ZrO2:Gd (Pca2₁, 6.25% cation-site substitution, 1.56% of O sites vacant for charge balance), (111) film, equibiaxial strain +1%, one SQS realization (Zr30Gd2O63), lowest unconstrained path found for polarization switching in 32 f.u. by LDA (remark: not checked against measurements) => energy barrier for polarization reversal 10.9 meV per formula unit